ωB97M-V/SMD//B3LYP-D4 run on intermediate (IM) on the aqueous-phase pathway for Mo–O bond breaking by HF in the MoO2(OH)-OMoO2OH cluster model of MoO3, 4 further explicit waters, etchant at 1 mol/L, a path on which the metal first binds the new group; at this point: with the bond whole and a new group other than water on the metal finished: Mo-O Wiberg bond order (bond to the leaving group) = 0.63, q_IAO(central Mo) = 1.93 e, IAO charge q(O) of the leaving atom = -0.80 e, Mo–F Wiberg index for the newly created bond = 0.57